diamond-cubic Ge in Fd-3m, N on Ge's site next to P on Ge's site, at the measured lattice, charge 0, C3v symmetry | hybrid DFT (HSE06) | average N–Ge bond length (3 bonds of the defect N, 64-site supercell, single k-point): 1.934 angstrom | average P–Ge bond length (3 bonds of the defect P, 64-site supercell, single k-point): 2.360 angstrom
the transition state of the gas-phase reaction Si(CH3)3(NHSi(CH3)3) + Si(OH)(OSiH3)3 → Si(OH)(CH3)3 + Si(CH3)3(NHSi(OSiH3)3), singlet path; second reactant: a molecular model of a lone silanol; surface modeled: silica | ωB97X-D3(BJ) | absolute frequency of the imaginary mode: 81 1/cm | net charge of the first reactant fragment from Hirshfeld population analysis: 0.15 e
slab model of the monoclinic Hf0.5Zr0.5O2 (001) surface (P21/c, free-standing, 8 cation layers), Hf and Zr on alternating planes, each surface covered with 2 H2O per 27 Å² cell | LDA on r²SCAN+rVV10 geometries (remark: the same calculation in r2SCAN+rVV10 missed its lab check) | surface formation energy (mean of both faces, relative to the crystal and free H2O at 0 K): -0.40 J m-2 | [E(slab + n H2O) − E(bare slab) − n E(H2O)]/n: -1.916 eV
the gas-phase ion-pair formation e⁻ + SnMe2Br → SnMeBr⁺ + CH3⁻ + e⁻ | CCSD(T)//ωB97X-D3(BJ) (remark: not checked against measurements) | reaction threshold energy from thermochemistry at 0 K: 9.78 eV
SiO2 on the polar faces of 4H-SiC, Si atom (bonded to 1 H at 1.49 Å and 3 C at 1.85 to 1.88 Å; bonded to the added H; 0.9 Å into the 4H-SiC from the interface at the Si face (0001) of 4H-SiC) at interstitial H (charge -1; 0.6 Å into the amorphous SiO2 from the interface at the Si face (0001) of 4H-SiC) in a stack | HSE06 ΔSCF (remark: atoms' shifts narrowly missed their lab check; one small model of the interface; the frozen core made Si's shifts 12% too large in test molecules) | E_B(Si 2p, with defect) − E_B(Si 2p, same atom without defect): -0.74 eV
La_Zr in the TiN(001)/a-ZrO2/TiN(001) stack with 5.2 excess O per nm², in amorphous ZrO2, 8.9 Å from the outermost electrode layer at interface 1, site with 6 O nearest neighbours, areal density 8.6×10¹³ cm⁻² | DFT (r2SCAN) (remark: one site in one model; includes a wider rearrangement of the stack; not checked against measurements) | defect formation energy at the Fermi energy of the electrode relative to double-hcp lanthanum and hcp zirconium: 0.49 eV
aqueous oxidation of the Si-P bond of SiH2(OH)-PH2 (a cluster model of phosphorus-doped silicon) by peracetic acid, multistep oxidation in 1 M etchant with 3 extra explicit solvent waters | r²SCAN-D4/SMD//B3LYP-D4 (remark: this method missed its lab check; B3LYP-D4 and ωB97M-V disagree, so the saddle may be misplaced) | activation free energy at 25 °C (largest rise from the reactants or any earlier minimum): 46.6 kJ/mol | log10 of the Eyring rate constant per bond (s⁻¹) at 25 °C and 1 M etchant: 4.6
In2O3 (amorphous), In atom (bonded to 5 O; to 6 O without the defect; 2.37 Å from the defect) at an O vacancy holding one H (charge +1; as H on metal; the missing O was bonded to 4 In; nearest metals In at 2.0 Å, In at 2.1 Å, In at 2.4 Å, In at 2.4 Å and In at 3.7 Å) | DFT (r2SCAN) (remark: not checked against measurements; a learned potential made the glass; without the cell's charged background, about 0.2 eV higher per unit of positive charge; with the core hole its sign may differ) | In 1s binding energy shift in the initial-state approximation, relative to the In mean in the pristine film: 0.19 eV | change in the atom's initial-state In 1s binding energy on introducing the defect: 0.46 eV
amorphous In-Ga-Zn oxide (In:Ga:Zn = 2:1:1), Zn atom (neighbours O at 1.94, 2.04 and 2.06 Å; H at 1.65 Å; nearest metal Zn at 2.82 Å; 1.65 Å from the defect) at an O vacancy holding one H (charge +1; as H on metal; the missing O was bonded to 2 In and 2 Zn; nearest metals Zn at 1.8 Å, Zn at 2.0 Å, In at 2.3 Å, In at 2.6 Å and Ga at 3.4 Å) | DFT (r2SCAN) (remark: such values missed their lab check; a learned potential made the glass) | ⁶⁷Zn quadrupole coupling C_Q (eQV_zz/h): -15.4 MHz | quadrupolar asymmetry parameter η_Q: 0.67
bare Cu(111) surface, O atom (bonded to N, and to Cu of the surface; one of 2 alike) of intact adsorbed NO2, adsorption density 1.14 nm⁻² | r²SCAN ΔSCF on r²SCAN+rVV10 geometries (remark: not checked against measurements) | E_B(O 1s) + Φ(adsorbate-free surface) − E_B(O 1s of O bonded to 2 H in gas-phase H2O): -3.48 eV | initial-state O 1s binding energy shift (vs. O bound to 2 H in gaseous H2O, work function of the adsorbate-free surface added): 1.79 eV | screening contribution to the O 1s binding energy shift with respect to O bound to 2 H in gaseous H2O, with the work function of the adsorbate-free surface added: -5.27 eV
Al/Ni-terminated NiAl(110) with one Ni atom 4.2 Å below the surface replaced by Zn | r²SCAN+rVV10 on rescaled rev-vdW-DF2 geometries (remark: the same calculation in rev-vdW-DF2 missed its lab check on pure metals) | reaction energy for substituting Zn for Ni, consuming solid Zn and forming ferromagnetic solid Ni: 1.49 eV
wurtzite zinc oxide in P6_3mc, substitutional Li on the Zn site, N↑ − N↓ equivalent to 1 μB at q = 0 and 0 μB at q = -1 | HISS + one-dimensional multiphonon theory with HSE06 coupling (remark: this level is far from its measurements; from an extrapolated curve; near or past the s-wave limit, so it only shows fast capture; such values missed their lab check badly, and real capture can be far faster) | hole capture cross-section σ_p at 300 K via direct multiphonon emission, defect charge q = -1 before capture: 6e-13 cm²